Computed values

Rb2NiH4 in I4/mmm, no. 139
functional: DFT (r2SCAN)
mean atomic volume: 19.8 Å³/atom

NdCo4B4 in P4_2/n, no. 86
functional: r²SCAN+rVV10
density: 7.62 g/cm^3
energy relative to competing phases: -3 meV atom⁻¹
N(EF): 0.38 per eV per atom

AgPbBr3 in R3c, no. 161
functional: r²SCAN+rVV10
mean atomic volume: 31.1 Å³/atom

CoNiAs2 in Pnnm, no. 58, no spin
functional: DFT (r2SCAN)
density: 8.08 g/cm^3
atomization energy per atom: 4.01 eV/atom
N(EF): 0.679 per eV per atom

CaSnSiS4 in P2_1, no. 4
functional: r²SCAN+rVV10
density: 3.27 g/cm^3
energy relative to competing phases: 51 meV atom⁻¹
atomization energy per atom: 4.41 eV/atom

Ba(BF4)F in P3, no. 143
functional: r²SCAN+rVV10
static dielectric constant: 7.4

ScPd2Be3 in P6/mmm, no. 191
functional: DFT (PBEsol)
density: 6.11 g/cm^3
N(EF): 0.59 per eV per atom

KLiHfTe3 in P2_1/m, no. 11
functional: DFT (r2SCAN)
ΔEf: -1.15 eV/atom

CaPtP in P6_3/mmc, no. 194
functional: r²SCAN+rVV10, for the best-conducting or the mean polarisation
lowest plasmon energy (best-conducting or mean polarization): 16.07 eV

ZrV2H6 in I4/mmm, no. 139, no spin
functional: DFT (r2SCAN)
mean atomic volume: 7.1 Å³/atom

PtSnS in Pca21
functional: hybrid DFT (HSE06)
calculated energy band gap: 1.06 eV

Ba3ReN4F in I4/mcm
functional: r²SCAN with independent particles and HSE06's gap, where absorption reaches 1 per μm
remark: by direct transitions alone, 0.31 eV above the indirect gap
photon energy at which the absorption coefficient reaches 1 μm⁻¹: 3.09 eV